Computed values

CCSD(T)//ωB97X-D3(BJ) gives the gas-phase ion-pair formation e⁻ + Ir(SiH3)(CO)3 → Ir(CO)3⁻ + SiH3⁺ + e⁻ (remark: not checked against measurements) an E_th (thermochemical, 0 K) of 8.68 eV. r²SCAN+rVV10 gives monoclinic HfO2, space group P21/c, with La on 3.12% and Ta on 3.12% of cation sites (σ = 0, single SQS configuration, Hf30LaTaO64) an ECN of O of 3.4 and a d_mean(O), bond length of 2.128 Å. r2SCAN predicts that an In atom (bonded to 6 O at 2.04 to 2.49 Å) in non-crystalline In-Zn oxide of metal composition In:Zn = 1:1 (pristine, quenched model 4) (remark: such values missed their lab check, which had only other elements; a learned potential made the glass) has a ¹¹⁵In C_Q of -350 MHz and an asymmetry parameter of the nuclear quadrupole interaction of 0.71. r²SCAN-D4//ωB97X-D3(BJ) gives the gas-phase dissociative ionization e⁻ + AsH2Et → AsH2 + C2H5⁺ + 2 e⁻ (remark: not checked against measurements) an E_th (thermochemical, 0 K) of 10.62 eV. PBEsol predicts that Ni substituting for Al at the coincidence interface of NiAl(110) with Si-terminated 3C-SiC(111) (Γ = 1/1.16 nm⁻² (antisite atoms), 10:14 surface-cell registry, azimuthal rotation 10.9°, SiC strained 1.4% and -0.6%) (remark: the same calculation in r2SCAN missed its lab check; an idealized interface, with no sites tried inside the SiC; includes a transfer of charge that parted faces wouldn't have) has a Rice–Wang ΔW_sep per antisite atom (SiC fracture surface, < 0 embrittling) of 2.03 eV. HSE06-D3(BJ)//r²SCAN+rVV10 gives the etch step (*Si)3Si(CH3) + HF(g) + HF(g) → (*Si)2SiF(CH3) + *SiH + HF(g) (HF breaking the Si-Si back bond, with a second HF as the proton's relay) on (111) face of silicon with all top-layer atoms singly terminated by CH3 (1.15 nm² supercell) (remark: not checked against measurements; a better way to the gas may need less) an E_des of the gaseous product of 0.28 eV. harmonic transition-state theory on r²SCAN+rVV10//rev-vdW-DF2 predicts that cyclo[C(CH2CH3)CH2CH2CH2CH2CH]* → cyclo[C(CH2CH3)CH2CH2CH2CHCH]* + H* on Ru(10-11) (remark: the same calculation in rev-vdW-DF2 missed its lab check on barriers) has a log10 of the forward rate constant in s⁻¹ at 200 °C of 12.4, a log10 of the forward rate constant in s⁻¹ at 300 °C of 12.5, a log10 of the forward rate constant in s⁻¹ at 400 °C of 12.6, a lg(k_rev/s⁻¹) at 300 °C, site-normalised, unit coverages of 4.6 and a log10 of the reactive sticking coefficient at 300 °C of 0.0. r²SCAN ΔSCF predicts that an O atom (neighbours Ga at 1.85 Å (which has 4 O), In at 2.07 Å (4 O), In at 2.16 Å (5 O); 2.84 Å from the defect) at an O vacancy (charge +2; the missing O was bonded to 1 In, 1 Ga and 1 Zn; nearest metals Ga at 1.8 Å, Zn at 1.8 Å, In at 2.2 Å, Zn at 2.8 Å and Zn at 3.3 Å) in amorphous InGaZnO4 of low density (5.53 g/cm³) (remark: not checked against measurements; a learned potential made the glass; without the cell's charged background, about 0.2 eV higher per unit of positive charge) has an O 1s core-level shift (CLS) from the mean O binding energy in the pristine film of -0.02 eV.